DFT results

| Crystal | System | Method | Shortest bond from adsorbate N to surface Ir [Å] |
|---|---|---|---|
| atomic N on CH-precovered Ir(111) (5.8 CH/nm²) | 1.03 nm² cell | rev-vdW-DF2 | 1.95 |